Computed values

Formula	Case	Functional	Remark	Energy required to desorb the volatile reaction product [eV]
hydroxylated α-cristobalite SiO2(101) (4.9 OH/nm², single silanols)	etch step (*O)3SiF + HF(g) + MeOH(g) → (*O)2SiF2 + *OH + CH3OH(g) (HF breaking the Si-O back bond, with MeOH as the proton's relay), 1.63 nm² cell	RPBE//r2SCAN+rVV10	not checked against measurements; a better way to the gas may need less	0.10